Simulation summary

Calculations on the V_Ba× defect in BaSr2Zn intermetallic in C2/m (32-atom cell, from the pure elements) with r2SCAN+D3(BJ)-ATM yield a formation energy E_f of 1.75 eV.
Calculations on the V_Ga× defect (site 3 of 4) in ordered GaP0.5As0.5 in Pmc21 (32-atom cell, from the pure elements) with r2SCAN+D4 (remark: doubtful: it includes the strain energy of another functional's geometry) yield a formation energy E_f of 3.93 eV.
With MS0, we obtain for the Cd_i× defect in Cd2Zn4S5Se in Cm (36-atom cell, from the pure elements) (remark: doubtful: it includes the strain energy of another functional's geometry) a formation energy E_f of 3.47 eV.
With r²SCAN, we obtain for the V_Co× defect (14-fold site) in FeCo4Ga3 intermetallic in R-3m (32-atom cell, from the pure elements) (remark: doubtful) a formation energy E_f of 0.49 eV.
Calculations on the V_Sb× defect (next to 4 In) in ordered In0.4Al0.6As0.6Sb0.4 in Imm2 (50-atom cell, from the pure elements) with SOGGA11 yield a formation energy E_f of 0.03 eV.
With MACE-MPA-0 (machine-learned potential), we obtain for a neutral H interstitial in Zr3Mo3N4 in R32 (40-atom cell, from the pure elements) a formation energy E_f of 0.05 eV.
With r2SCAN+SOC, we obtain for the B_i× defect in Zr2PdAu3 intermetallic in P4mm (24-atom cell, from the pure elements) a formation energy E_f of 0.66 eV.
With optB88-vdW, we obtain for the V_Al× defect (next to 8 Al, 1 Mo, 1 Ti and 2 W) in TiWMoAl9 intermetallic in Fmm2 (36-atom cell, from the pure elements) (remark: doubtful: it includes the strain energy of another functional's geometry) a formation energy E_f of 0.58 eV.
With MACE-MPA-0 (machine-learned potential), we obtain for the V_Cr× defect in CeCr2CSi2 in P4/mmm (24-atom cell, from the pure elements) a formation energy E_f of 2.69 eV.
With r2SCAN+D3(BJ), we obtain for the Ga_Pt× defect in platinum gallium oxide Pt3GaO8 in R-3m (24-atom cell, from the pure elements) a formation energy E_f of -2.37 eV.
With GGA-PBEsol, we obtain for a neutral Hf vacancy (site 2 of 2) in Hf2TiMo3N6 in P1 (36-atom cell, from the pure elements) a formation energy E_f of 4.20 eV.
Calculations on the V_Ga× defect (site 3 of 4) in Ga3AsSb2 in Pmm2 (24-atom cell, from the pure elements) with r²SCAN (remark: doubtful) yield a formation energy E_f of 2.71 eV.